HSE06 predicts that Ti₇VMo₄Co₄ (Fd3̄m, #227) (dopants far apart) (remark: doubtful: it includes the strain energy of another functional's geometry) has a defect pairing energy (negative when pairing is favourable) of 0.285 eV. vdW-DF3-opt1 predicts that Zr₂Ta₂Se₇S (Pm, #6) (near configuration) (remark: doubtful: it includes the strain energy of another functional's geometry) has a defect pairing energy (negative when pairing is favourable) of 0.013 eV. PBEsol predicts that Cd₄Zn₄SeO₇ (Cm, #8) (near configuration) has a defect pairing energy (negative when pairing is favourable) of -0.695 eV. MACE-MPA-0 (machine-learned potential) predicts that Sr₄Zn₃SF₁₃ (P1, #1) (dopants far apart) has a defect pairing energy (negative when pairing is favourable) of -0.058 eV. HSE06 gives Mg₄Cd₄S₂AsTe₅ (P1, #1) (near configuration) (remark: doubtful: it includes the strain energy of another functional's geometry) a defect pairing energy (negative when pairing is favourable) of -0.703 eV. PBEsol predicts that MoPt₇N₁₆ (P1, #1) (near configuration) (remark: doubtful) has a defect pairing energy (negative when pairing is favourable) of -1.072 eV. AM05 gives AlZn5SeTe5 (P1) (far pair) (remark: doubtful: it includes the strain energy of another functional's geometry) a defect pairing energy (negative when pairing is favourable) of 0.119 eV. HSE06 gives Hf₁₅B₃C₂N₁₀ (C2/m, #12) (near configuration) (remark: doubtful: it includes the strain energy of another functional's geometry) a defect pairing energy (negative when pairing is favourable) of 0.094 eV. PBEsol gives NbAl₈ (R3m, #160) (dopants far apart) (remark: doubtful: the cell, or its vacuum, may be too small for this result) a defect pairing energy (negative when pairing is favourable) of 0.288 eV. SCAN+rVV10 gives Ta2Nb5MoAsP7 (P1) (far pair) (remark: doubtful: it includes the strain energy of another functional's geometry) a defect pairing energy (negative when pairing is favourable) of 0.014 eV. PET-OMat-S (machine-learned potential) gives Sc₆Te₅BrS₆ (P1̄, #2) (dopants far apart) a defect pairing energy (negative when pairing is favourable) of 0.000 eV. r²SCAN-L gives Zr₅TaAsN₅ (P1, #1) (middle dopant pair) (remark: doubtful: it includes the strain energy of another functional's geometry) a defect pairing energy (negative when pairing is favourable) of -1.117 eV. CHGNet 0.3.0 (machine-learned potential) predicts that Hf₁₃Re₂Te₁₀ (C2/m, #12) (middle dopant pair) (remark: doubtful: it includes the strain energy of another functional's geometry) has a defect pairing energy (negative when pairing is favourable) of 0.028 eV. PBEsol predicts that Cs6Li9S2Br13 (Cm) (close pair) has a defect pairing energy (negative when pairing is favourable) of -2.303 eV. HISS predicts that Sn₂Pb₁₉S₁₅Se₆ (P1, #1) (near configuration) (remark: doubtful: it includes the strain energy of another functional's geometry) has a defect pairing energy (negative when pairing is favourable) of -0.042 eV. MACE-MPA-0+D3(BJ) (machine-learned potential) gives Bi₃Sb₃O₃AsS₅ (Cm, #8) (near configuration) (remark: doubtful: the cells may differ in a second way, such as a distortion that only some of them made, so their differences needn't come from the stated change) a defect pairing energy (negative when pairing is favourable) of -0.054 eV.